First-principles data

| Crystal | System | Functional | Remark | Result |
|---|---|---|---|---|
| InGaZnO₄ in a low-density amorphous state at 4.75 g/cm³ | O atom (bonded to 2 In and 2 Zn; 3.02 Å from the defect) at an O vacancy holding one H (charge +1; as H on metal; the missing O was bonded to 2 In, 1 Ga and 1 Zn; nearest metals Ga at 2.0 Å, In at 2.0 Å, In at 2.5 Å, Zn at 2.8 Å and Zn at 3.5 Å) | HSE06 on r²SCAN geometries | such values missed their lab check; a learned potential made the glass | C_Q(¹⁷O) -2.31 MHz |
| a-In–Ga–Zn–O with cation ratio In:Ga:Zn = 3:2:1 | O atom (bonded to 3 In and 1 Ga at 2.00 to 2.23 Å), defect-free quenched configuration #2 | LAK on r²SCAN geometries | such values missed their lab check; a learned potential made the glass | C_Q(¹⁷O) -2.16 MHz |
| a-In–Ga–Zn–O with cation ratio In:Ga:Zn = 3:1:2 | O atom (bonded to 2 In and 1 Ga; 3.94 Å from the defect) at an O vacancy (charge +2; the missing O was bonded to 3 In and 1 Zn; nearest metals Zn at 1.9 Å, In at 1.9 Å, In at 2.6 Å, In at 2.9 Å and In at 3.0 Å) | LAK on r²SCAN geometries | such values missed their lab check; a learned potential made the glass | C_Q(¹⁷O) 5.21 MHz |
| amorphous In-Ga-Zn oxide (In:Ga:Zn = 2:3:1) | O atom (bonded to 1 In and 2 Ga; 2.64 Å from the defect) at an O vacancy holding one H (charge -1; as H on metal; the missing O was bonded to 2 In and 1 Ga; nearest metals Ga at 1.8 Å, In at 2.2 Å, In at 2.2 Å, Ga at 3.4 Å and In at 3.5 Å) | r²SCAN | such values missed their lab check; a learned potential made the glass; it may ionize in a larger cell; metals trap two of the electrons, and in HSE06 such forms are almost never as stable as charge +1; includes a lasting rearrangement of the glass | C_Q(¹⁷O) 5.27 MHz; quadrupole asymmetry parameter η 0.22 |
| a-In–Ga–Zn–O with cation ratio In:Ga:Zn = 3:1:1 | O atom (bonded to 4 In; 3.62 Å from the defect) at an O vacancy (charge +2; the missing O was bonded to 2 In and 1 Ga; nearest metals Ga at 1.9 Å, In at 2.2 Å, In at 2.2 Å, In at 3.4 Å and In at 3.8 Å) | LAK on r²SCAN geometries | such values missed their lab check; a learned potential made the glass; includes a lasting rearrangement of the glass | C_Q(¹⁷O) 2.59 MHz |
| amorphous In-Zn oxide (In:Zn = 1:5) | O atom (bonded to 3 In and 1 Zn; 3.91 Å from the defect) at interstitial H (charge -1; as a hydroxyl; nearest metals Zn at 2.3 Å, Zn at 2.3 Å, In at 2.5 Å, Zn at 2.6 Å and Zn at 2.6 Å) | LAK on r²SCAN geometries | such values missed their lab check; a learned potential made the glass; it may ionize in a larger cell; metals trap two of the electrons, and in HSE06 such forms are almost never as stable as charge +1; includes a lasting rearrangement of the glass | C_Q(¹⁷O) 3.26 MHz |
| amorphous In-Ga-Zn oxide (In:Ga:Zn = 10:1:1) | O atom (bonded to 3 In and 1 Ga at 2.06 to 2.27 Å), defect-free, quenched sample 3 | HSE06 on r²SCAN geometries | such values missed their lab check; a learned potential made the glass | C_Q(¹⁷O) -2.83 MHz |
| amorphous Ga2O3 | O atom (bonded to 3 Ga; 3.16 Å from the defect) at an O vacancy holding two H (charge +2; as one H on metal and a hydroxyl; the missing O was bonded to 4 Ga; nearest metals Ga at 1.8 Å, Ga at 2.1 Å, Ga at 2.2 Å, Ga at 2.4 Å and Ga at 3.3 Å) | r²SCAN | such values missed their lab check; a learned potential made the glass | C_Q(¹⁷O) 5.80 MHz; quadrupole asymmetry parameter η 0.16 |
| amorphous In-Zn oxide (In:Zn = 1:2) | O atom (neighbours In at 2.07 Å (which has 5 O), In at 2.16 Å (6 O), In at 2.19 Å (5 O), In at 2.24 Å (5 O); 2.63 Å from the defect) at interstitial H (charge -1; as H on metal; nearest metals In at 1.9 Å, In at 1.9 Å, In at 3.1 Å, Zn at 3.1 Å and Zn at 3.2 Å) | LAK on r²SCAN geometries | such values missed their lab check; a learned potential made the glass; usually not the lowest form at this charge; the sign means little, as η is near 1 | C_Q(¹⁷O) 2.43 MHz; quadrupole asymmetry parameter η 0.94 |
| amorphous In-Ga-Zn oxide (In:Ga:Zn = 1:3:6) | O atom (bonded to 4 Zn; 3.36 Å from the defect) at an O vacancy holding two H (charge +2; as one H on metal and a hydroxyl; the missing O was bonded to 1 Ga and 3 Zn; nearest metals Ga at 1.7 Å, Zn at 2.0 Å, Zn at 2.1 Å, Zn at 2.4 Å and Ga at 3.3 Å) | r²SCAN | such values missed their lab check; a learned potential made the glass; includes a lasting rearrangement of the glass; the sign means little, as η is near 1 | C_Q(¹⁷O) -1.67 MHz; quadrupole asymmetry parameter η 0.99 |
| a-In–Ga–Zn–O with cation ratio In:Ga:Zn = 1:1:2 | O atom (bonded to 1 In, 1 Ga and 1 Zn at 1.85 to 2.15 Å), defect-free quenched configuration #6 | LAK on r²SCAN geometries | such values missed their lab check; a learned potential made the glass | C_Q(¹⁷O) 6.29 MHz |
| In-Ga-O in the amorphous phase (In:Ga at. ratio 1:1) | O atom (bonded to 1 In and 2 Ga at 1.80 to 2.06 Å), defect-free quenched configuration #4 | HSE06 on r²SCAN geometries | such values missed their lab check; a learned potential made the glass | C_Q(¹⁷O) 5.40 MHz |
| amorphous In-Zn oxide (In:Zn = 1:3) | O atom (bonded to 1 In and 4 Zn; 2.82 Å from the defect) at an O vacancy holding one H (charge -1; as H on metal; the missing O was bonded to 2 In and 2 Zn; nearest metals Zn at 1.8 Å, In at 2.0 Å, In at 2.3 Å, Zn at 2.4 Å and Zn at 3.3 Å) | LAK on r²SCAN geometries | such values missed their lab check; a learned potential made the glass; it may ionize in a larger cell; metals trap two of the electrons, and in HSE06 such forms are almost never as stable as charge +1 | C_Q(¹⁷O) 1.67 MHz |
| amorphous In-Ga-Zn oxide (In:Ga:Zn = 2:2:1) | O atom (bonded to 2 In and 2 Ga; to 2 In and 1 Ga without the defect; 3.34 Å from the defect) at interstitial H (charge -1; as a hydroxyl; nearest metals Ga at 2.7 Å, In at 2.7 Å, In at 2.8 Å, In at 2.9 Å and In at 3.1 Å) | LAK on r²SCAN geometries | such values missed their lab check; a learned potential made the glass; metals trap two of the electrons, and in HSE06 such forms are almost never as stable as charge +1 | C_Q(¹⁷O) 3.35 MHz |
| In-Ga-O in the amorphous phase (In:Ga at. ratio 1:2) | O atom (bonded to 1 In and 2 Ga; 2.66 Å from the defect) at interstitial H (charge +1; as a hydroxyl; nearest metals Ga at 2.3 Å, In at 2.5 Å, In at 2.5 Å, Ga at 2.7 Å and Ga at 2.9 Å) | r²SCAN | such values missed their lab check; a learned potential made the glass | C_Q(¹⁷O) 5.00 MHz; quadrupole asymmetry parameter η 0.58 |
| In-Ga-O in the amorphous phase (In:Ga at. ratio 3:1) | O atom (bonded to 4 In; 3.00 Å from the defect) at an O vacancy holding one H (charge +1; as H on metal; the missing O was bonded to 3 In and 1 Ga; nearest metals In at 2.1 Å, In at 2.4 Å, In at 2.5 Å, Ga at 3.2 Å and Ga at 3.4 Å) | r²SCAN | such values missed their lab check; a learned potential made the glass; includes a lasting rearrangement of the glass | C_Q(¹⁷O) -2.88 MHz; quadrupole asymmetry parameter η 0.43 |
| amorphous In-Ga-Zn oxide (In:Ga:Zn = 4:1:1) | O atom (bonded to 2 In, 1 Ga and 1 Zn; 2.71 Å from the defect) at an O vacancy holding two H (charge +2; as one H on metal and a hydroxyl; the missing O was bonded to 3 In and 1 Zn; nearest metals Zn at 1.9 Å, In at 2.1 Å, In at 2.2 Å, In at 2.4 Å and In at 3.6 Å) | r²SCAN | such values missed their lab check; a learned potential made the glass | C_Q(¹⁷O) -2.05 MHz; quadrupole asymmetry parameter η 0.10 |
| amorphous In2O3 | O atom (bonded to 4 In; 3.65 Å from the defect) (the lower in coupling of 2 such) at an O vacancy (charge +2; the missing O was bonded to 3 In; nearest metals In at 2.2 Å, In at 2.6 Å, In at 2.7 Å, In at 3.4 Å and In at 3.7 Å) | HSE06 on r²SCAN geometries | such values missed their lab check; a learned potential made the glass; includes a lasting rearrangement of the glass | C_Q(¹⁷O) -2.56 MHz |
| a-In–Ga–Zn–O with cation ratio In:Ga:Zn = 4:2:3 | O atom (bonded to 1 In and 2 Zn at 1.86 to 2.02 Å), defect-free quenched configuration #4 | r²SCAN | such values missed their lab check; a learned potential made the glass | C_Q(¹⁷O) 5.04 MHz; quadrupole asymmetry parameter η 0.41 |
| a-In–Ga–Zn–O with cation ratio In:Ga:Zn = 1:3:2 | O atom (bonded to 1 Ga and 3 Zn; 3.02 Å from the defect) at an O vacancy (charge +2; the missing O was bonded to 1 In, 1 Ga and 2 Zn; nearest metals In at 2.4 Å, Zn at 2.5 Å, Zn at 2.8 Å, Ga at 3.0 Å and Ga at 3.3 Å) | r²SCAN | such values missed their lab check; a learned potential made the glass | C_Q(¹⁷O) 2.22 MHz; quadrupole asymmetry parameter η 0.74 |
| Ga-Zn-O in the amorphous phase (Ga:Zn at. ratio 1:1) | O atom (bonded to 2 Ga and 1 Zn; 3.84 Å from the defect) at an O vacancy holding two H (charge 0; as two H on metals; the missing O was bonded to 2 Ga and 1 Zn; nearest metals Ga at 1.8 Å, Zn at 1.9 Å, Ga at 2.2 Å, Zn at 3.2 Å and Ga at 3.2 Å) | HSE06 on r²SCAN geometries | such values missed their lab check; a learned potential made the glass; the sign means little, as η is near 1 | C_Q(¹⁷O) -3.60 MHz |
| a-In–Ga–Zn–O with cation ratio In:Ga:Zn = 5:1:3 | O atom (bonded to 3 In; 3.87 Å from the defect) at an O vacancy holding two H (charge 0; as two H on metals; the missing O was bonded to 3 In and 1 Zn; nearest metals In at 2.0 Å, In at 2.5 Å, Zn at 2.5 Å, In at 2.7 Å and In at 2.8 Å) | HSE06 on r²SCAN geometries | such values missed their lab check; a learned potential made the glass; includes a lasting rearrangement of the glass | C_Q(¹⁷O) 4.15 MHz |
| Ga-Zn-O in the amorphous phase (Ga:Zn at. ratio 1:2) | O atom (bonded to 2 Ga and 2 Zn; 3.33 Å from the defect) at an O vacancy (charge 0; the missing O was bonded to 1 Ga and 2 Zn; nearest metals Zn at 1.4 Å, Ga at 1.5 Å, Zn at 2.2 Å, Ga at 3.2 Å and Ga at 3.5 Å) | r²SCAN | such values missed their lab check; a learned potential made the glass | C_Q(¹⁷O) 3.68 MHz; quadrupole asymmetry parameter η 0.36 |
| a-In–Ga–Zn–O with cation ratio In:Ga:Zn = 2:1:2 | O atom (bonded to 2 Ga and 1 Zn; to 1 In and 2 Ga without the defect; 3.18 Å from the defect) at an O vacancy holding one H (charge -1; as H on metal; the missing O was bonded to 2 In and 2 Zn; nearest metals In at 2.2 Å, In at 2.2 Å, Zn at 2.5 Å, Zn at 2.9 Å and Zn at 3.0 Å) | HSE06 on r²SCAN geometries | such values missed their lab check; a learned potential made the glass; it may ionize in a larger cell; metals trap two of the electrons, and in HSE06 such forms are almost never as stable as charge +1; includes a lasting rearrangement of the glass | C_Q(¹⁷O) 4.40 MHz |